First-principles data

1. CaZnAsCl (space group #166), free-standing 2D crystal, 1 layer: r2SCAN+D4 (remark: doubtful: it includes the strain energy of another functional's geometry) ΔHf -1.50 eV per atom
2. HfTiMo2W2O18 (space group #107): HISS (remark: doubtful) net magnetization 0.17 Bohr magnetons per atom
3. YRh7 (space group Fm-3m), neutral Rh vacancy (next to 12 Rh), 32-atom cell: DFT-PBEsol density of states N(E) averaged over approximately EF ± 0.4 eV 1.043 states/eV per atom
4. CuZnF5 (space group C2/c), Cl substituting for F (site 1 of 3), 1 in 20: DFT-PBEsol (remark: not the ground state; doubtful: the moment doesn't fit the electron count, so bands are partly filled on this k-mesh) density of states N(E) averaged over approximately EF ± 0.4 eV 0.314 states/eV per atom, spin polarization near the Fermi level 25.98 %, total spin moment ms of the cell 4.165 μB, largest local magnetic moment (spin contribution) 0.756 μB